| Crystal | System | Theory | Remark | Ni 2p3/2 binding energy shift relative to the substrate peak [eV] |
|---|---|---|---|---|
| bare NiSi(010), in the setting Pnma, whose b is the shortest axis | surface Ni atom (bonded to H and 4 Si, and to Si of the adsorbate; 0.2 Å above the adsorbate-free surface's top heavy atom) beside intact adsorbed SiH4, coverage 0.89 per nm² | PBEsol ΔSCF on r²SCAN+rVV10 geometries | its lab check passed, but had no case like this; the thin slab distorts; the surface is metastable, as it has a lower form; at best metastable, as a reacted form is lower | -0.31 |